Simulation summary

| compound | system | theory | remark | result |
|---|---|---|---|---|
| clean α-Al$_{2}$O$_{3}$(0001) surface | F atom (bonded to C, and to Al of the surface; one of 2 alike) of intact adsorbed hexafluoroacetylacetone (enol), surface coverage 0.73 nm⁻² | r2SCAN ΔSCF on r2SCAN+rVV10 geometries | not checked against measurements; at best metastable, as a reacted form is lower; a bond of the surface opens | core-level F 1s binding-energy shift (relative to F bonded to C in gaseous Hhfac, a weighted mean over 4 such atoms) -0.71 eV; initial-state part of the F 1s shift (relative to F bonded to C in gaseous Hhfac, a weighted mean over 4 such atoms) 0.80 eV; final-state (screening) part of the F 1s shift (relative to F bonded to C in gaseous Hhfac, a weighted mean over 4 such atoms) -1.51 eV |
| CpZr(NMe2)3 adsorbed on clean Ta(110) | molecularly adsorbed at 0.81 per nm² | rev-vdW-DF2 | partly dissociated, with a bond stretched by over 18%; at best metastable, as a reacted form is lower in r2SCAN+rVV10 | closest bonding distance of adsorbate Zr to surface Ta 3.01 Å |
| carbon substituting for oxygen together with added hydrogen near the amorphous Al$_{2}$O$_{3}$/amorphous InGaZnO$_{4}$ interface | d$_{int}$ = 1.2 Å (in a-InGaZnO$_{4}$, from interface #1) | r2SCAN meta-GGA | one site in one model; one charge is only metastable; the passivant doesn't stay bonded at the defect; includes a wider rearrangement of the stack; its depth differs with its charge; the same calculation in HSE06 missed its lab check | ε(+5/+4) − E$_{VBM}$, a-InGaZnO$_{4}$ 3.68 eV; ε(+1/0) − E$_{VBM}$, a-InGaZnO$_{4}$ 2.87 eV |
| gaseous Mn(SiH3)(CO)5 | name: pentacarbonyl(silyl)manganese | PBE0-D3(BJ)//ωB97X-D3(BJ) | not checked against measurements | adiabatic electron affinity (AEA) 0.84 eV; negative-ion vertical detachment energy 2.39 eV |